Simulation summary

formula & symmetry & system & theory & remark & result \\
\hline
orthorhombic AuK2As & Cmcm, No. 63 & +1% biaxial strain in the (001) plane & PBEsol & - & total energy per atom referenced to zero strain 0.805 meV atom⁻¹; ⟨σ_∥⟩ (tension positive) 0.463 GPa \\
GeSiO4 & I-4 & +2.25% biaxial strain in the (001) plane & LDA & - & total energy per atom referenced to zero strain 1.602 meV atom⁻¹; ⟨σ_∥⟩ (tension positive) 0.797 GPa \\
dhcp Pd & - & +3% biaxial strain in the (0001) plane, other dimensions held & GFN1-xTB (tight binding) & - & total energy per atom referenced to zero strain 27.44 meV atom⁻¹; ⟨σ_∥⟩ (tension positive) 7.887 GPa \\
chalcopyrite CdGeAs2 & I-42d, No. 122 & +1.5% biaxial strain in the (001) plane, other dimensions held & SCAN & - & total energy per atom referenced to zero strain 4.167 meV atom⁻¹; ⟨σ_∥⟩ (tension positive) 1.928 GPa \\
HfMoN2 & P-6m2 & +1.5% biaxial strain in the (0001) plane & PET-OMAD-S (machine-learned potential) & - & total energy per atom referenced to zero strain 6.371 meV atom⁻¹; ⟨σ_∥⟩ (tension positive) 6.494 GPa \\
monoclinic ordered HfTa0.5Nb0.5C2 & C2/m, No. 12 & +2.25% shear strain between [010] and [100] & MACE-MPA-0 (machine-learned potential) & - & total energy per atom referenced to zero strain 4.153 meV atom⁻¹; shear stress 5.001 GPa \\
orthorhombic PbTlI3 & Cmcm, No. 63 & +1.5% shear strain between [001] and [100] & PET-MAD-S 1.6 (machine-learned potential) & - & total energy per atom referenced to zero strain 0.200 meV atom⁻¹; shear stress 0.102 GPa \\
orthorhombic GeSi2O6 & C222, No. 21 & -1.5% uniaxial strain along [001] & LDA & - & total energy per atom referenced to zero strain 0.802 meV atom⁻¹; σ (uniaxial, tension positive) -1.112 GPa \\
FePt2Mn & Pmmm & -3% uniaxial strain along [010], other dimensions held & PET-OMat-S (machine-learned potential) & - & total energy per atom referenced to zero strain 18.62 meV atom⁻¹; σ (uniaxial, tension positive) -16.12 GPa \\
tetragonal NbZrN2 & P4/mmm, No. 123 & -1.2% biaxial strain in the (110) plane & SevenNet-l3i5 (machine-learned potential) & - & total energy per atom referenced to zero strain 5.937 meV atom⁻¹; ⟨σ_∥⟩ (tension positive) -6.983 GPa \\
zeta′-SnAu5 & - & +0.75% biaxial strain in the (0001) plane & r²SCAN & doubtful: the k-mesh, or the interpolation on it, may be too coarse & total energy per atom referenced to zero strain 0.916 meV atom⁻¹; ⟨σ_∥⟩ (tension positive) 0.927 GPa \\
rhombohedral Al2NP & R3m, No. 160 & -0.8% uniaxial strain along [1-100] & r²SCAN & - & total energy per atom referenced to zero strain 0.511 meV atom⁻¹; σ (uniaxial, tension positive) -1.393 GPa \\
tetragonal ZnMg2O3 & I4/mmm, No. 139 & +1.5% biaxial strain in the (001) plane, other dimensions held & rigid-ion Morse (force field) & - & total energy per atom referenced to zero strain 5.059 meV atom⁻¹; ⟨σ_∥⟩ (tension positive) 5.496 GPa \\
ordered Sn0.5Si0.25Ge0.25Se2 & - & two-dimensional crystal, +1.2% biaxial strain in its plane & LDA & - & total energy per atom referenced to zero strain 3.419 meV atom⁻¹; average in-plane stress (tensile positive) 1.159 N/m \\
tetragonal GaSb & I-4m2, No. 119 & -2.25% uniaxial strain along [110], other dimensions held & LAK & doubtful & total energy per atom referenced to zero strain 3.501 meV atom⁻¹ \\
orthorhombic RbOH & Cmcm, No. 63 & -2% biaxial strain in the (001) plane & PBE & - & total energy per atom referenced to zero strain 1.657 meV atom⁻¹; ⟨σ_∥⟩ (tension positive) -0.554 GPa \\
trigonal Te & - & +3% shear strain between [1-100] and [0001] & PBE+D3(BJ) & - & total energy per atom referenced to zero strain 4.592 meV atom⁻¹; shear stress 1.578 GPa \\
tetragonal VTiO4 & P-421m, No. 113 & +1.5% biaxial strain in the (001) plane, other dimensions held & PBEsol & doubtful & total energy per atom referenced to zero strain 6.265 meV atom⁻¹ \\
orthorhombic AlMo3 & Immm, No. 71 & +1.5% shear strain between [010] and [001] & EAM (force field) & - & total energy per atom referenced to zero strain 0.865 meV atom⁻¹; shear stress 1.145 GPa \\
monoclinic ordered In0.75Al0.25Sb0.5As0.5 & C2, No. 5 & +1.6% biaxial strain in the (100) plane, other dimensions held & PBEsol & - & total energy per atom referenced to zero strain 4.343 meV atom⁻¹; ⟨σ_∥⟩ (tension positive) 1.682 GPa \\
wurtzite ZnSe & P63mc, No. 186 & +1.5% biaxial strain in the (0001) plane, other dimensions held & PET-OMat-S+D3(BJ) (machine-learned potential) & - & total energy per atom referenced to zero strain 4.500 meV atom⁻¹; ⟨σ_∥⟩ (tension positive) 2.058 GPa \\
tetragonal Ga2CoFe & P4/mmm, No. 123 & -2.4% uniaxial strain along [110] & MACE-MPA-0 (machine-learned potential) & - & total energy per atom referenced to zero strain 3.366 meV atom⁻¹; σ (uniaxial, tension positive) -3.455 GPa \\
orthorhombic InCuSe2 & Pmn21, No. 31 & +1% biaxial strain in the (010) plane & PBE & - & total energy per atom referenced to zero strain 1.329 meV atom⁻¹; ⟨σ_∥⟩ (tension positive) 0.880 GPa \\
ScAlN2 & R-3m & +1% biaxial strain in the (0001) plane & CHGNet 0.3.0+D3(BJ) (machine-learned potential) & - & total energy per atom referenced to zero strain 1.901 meV atom⁻¹; ⟨σ_∥⟩ (tension positive) 3.374 GPa \\
tetragonal ordered PbZr0.5Ti0.5O3 & I4mm, No. 107 & +2% biaxial strain in the (100) plane, other dimensions held & PET-OMAD-S (machine-learned potential) & - & total energy per atom referenced to zero strain 8.092 meV atom⁻¹; ⟨σ_∥⟩ (tension positive) 4.533 GPa \\
trigonal ordered Ga0.75Al0.25N & P3m1, No. 156 & +3% biaxial strain in the (0001) plane, other dimensions held & PBEsol & - & total energy per atom referenced to zero strain 28.17 meV atom⁻¹; ⟨σ_∥⟩ (tension positive) 12.63 GPa \\
tetragonal Fe2Ti2Ba2As4O & I4/mmm, No. 139 & +6.75% shear strain between [001] and [110] & PET-MAD-S 1.6 (machine-learned potential) & - & total energy per atom referenced to zero strain 10.38 meV atom⁻¹; shear stress 2.533 GPa \\
monoclinic VNbTa2O10 & Pm, No. 6 & +1.5% uniaxial strain along [001], other dimensions held & SevenNet-l3i5 (machine-learned potential) & - & total energy per atom referenced to zero strain 2.772 meV atom⁻¹; σ (uniaxial, tension positive) 4.210 GPa \\
hexagonal TiMg7 & P-6m2, No. 187 & +1.5% biaxial strain in the (0001) plane, other dimensions held & SevenNet-l3i5 (machine-learned potential) & - & total energy per atom referenced to zero strain 3.056 meV atom⁻¹; ⟨σ_∥⟩ (tension positive) 1.432 GPa \\
TaWC2 & P4/mmm & -1.2% biaxial strain in the (001) plane & PBEsol & doubtful & total energy per atom referenced to zero strain 9.173 meV atom⁻¹ \\
Tl2MgZnH6 & Fm-3m & +2.4% biaxial strain in the (110) plane & PBEsol & - & total energy per atom referenced to zero strain 4.114 meV atom⁻¹; ⟨σ_∥⟩ (tension positive) 2.404 GPa \\
rhombohedral GaAl2ScO6 & R3, No. 146 & +2.25% shear strain between [1-100] and [0001] & r²SCAN & - & total energy per atom referenced to zero strain 1.590 meV atom⁻¹; shear stress 2.326 GPa \\